Calculated properties

alpha-Al2O3 (R-3c), Mg on Al's site next to interstitial Cu, charge +1, spin 1/2, about C1 symmetry, nucleus: Cu with 6 O at 1.94 to 2.09 Å, 1 Mg at 2.20 Å and 1 Al at 2.26 Å, part of the defect and with the most spin; PBEsol on HSE06 geometries (remark: transition-metal guests' couplings missed their lab check; the orbital term is left out, and may be large); axial ⁶³Cu hyperfine coupling b (A∥ = a + 2b) -223 MHz
rutile GeO2 (P42/mnm), Cu on Ge's site, charge -2, spin 1/2, about C2h symmetry, nucleus: Cu with 6 O at 1.95 to 2.05 Å, part of the defect and with the most spin; DD-PBE0 on HSE06 geometries (remark: transition-metal guests' couplings missed their lab check; the orbital term is left out, and may be large); axial ⁶³Cu hyperfine coupling b (A∥ = a + 2b) 277 MHz
α-Ge, substitutional Cu impurity, at the measured lattice, charge -2, spin 1/2, about Cs symmetry, nucleus: Cu with 4 Ge at 2.30 to 2.35 Å, part of the defect, 2.35 Å from the atom with the most spin; DD-PBE0 on HSE06 geometries (remark: transition-metal guests' couplings missed their lab check; probably depends on the cell's size; sensitive to the k-mesh; rough, as it's sensitive to the k-mesh; the orbital term is left out, and may be large); axial ⁶³Cu hyperfine coupling b (A∥ = a + 2b) 42.4 MHz